First-principles data

Calculations on VGeO$_4$ (space group I$\bar{4}$, no. 82) (uniaxial strain ε = -2% along [001]) with r²SCAN yield a magnetic moment of 0.17 μB per atom.
Calculations on V$_2$CdO$_4$ (space group Fd$\bar{3}$m, no. 227) with r²SCAN (remark: not the ground state) yield a magnetic moment of 0.57 μB per atom.